1. bismuth scandium oxide BiScO3 (R-3): r2SCAN, of the electrons alone, at long wavelengths birefringence 0.132, refractive index 2.091
2. barium tungsten oxide Ba13W10O39 (R-3m), (0001) surface plane: r2SCAN (remark: on the second side of (0001), next to O) energy of H2's fragments side by side in r2SCAN 1.72 eV
3. Hf2TiGe2 (P4/mbm): r2SCAN largest atomic moment 0.79 μB, magnetisation 0.00 T, size of the spin polarisation at Fermi level 0.00 %, lead of parallel spins over the best other order -55 meV per magnetic atom
4. Si3P4 (I-42m): the study of doping limits (r2SCAN, against HSE06's band edges) p-type doping limit above the valence-band top 0.03 eV, n-type doping limit below the conduction-band bottom -1.09 eV
5. rhodium thallium arsenide Rh2TlAs2 (I4/mmm), face: (0 0 1): r2SCAN mean surface energy of the equilibrium shape 0.38 J/m², share of the equilibrium shape on its main form of face 68 %, flatness of the equilibrium shape 5.14, elongation of the equilibrium shape 1, sphericity of the equilibrium shape 0.62, formation energy of a 5 nm particle -0.321 eV per atom
6. sodium bismuth copper oxide Na2BiCu4O8 (Ibam): r2SCANh energy of formation -0.98 eV per atom
7. rock-salt ScAs (Fm-3m): r2SCAN shear modulus 61 GPa, Young's modulus 150 GPa
8. Ba-Ir-Al compound BaIr2Al9 (P6/mmm), non-spin-polarized: r2SCAN density 5.45 g/cm³, cohesive energy 4.68 eV/atom, states at Fermi level 0.125 per eV per atom
9. Pd-Pt-Al compound Pd2PtAl6 (Immm): r2SCAN shear modulus 40 GPa, Young's modulus 108 GPa
10. SnTa3S6 (P6322): r2SCAN+rVV10 net moment 0.00 μB per atom
11. LiBa4Ni (F-43m): r2SCAN net moment 0.09 μB per atom
12. O40PoSr15W8 (P1): r2SCAN net moment 0.00 μB per atom
13. Ce2Ge4O16PbTh (P1): r2SCAN shear modulus 60 GPa, Young's modulus 160 GPa
14. Hf2TiVTe2 (P4mm), (001) surface: r2SCAN+D4 surface energy 0.17 J/m²
15. Ga2GeMgP4 (Pmn21), start: r²SCAN: G0W0 from r2SCAN least direct gap by G0W0 from r2SCAN 2.37 eV, excess of the least direct gap over the band gap by G0W0 from r2SCAN 0.11 eV
16. strontium hafnium titanium oxide Sr4HfTi2O10 (P21), (001) surface plane: the study of adsorption in HSE06 (starting from r2SCAN's structures) adsorption energy of CO by HSE06 -0.83 eV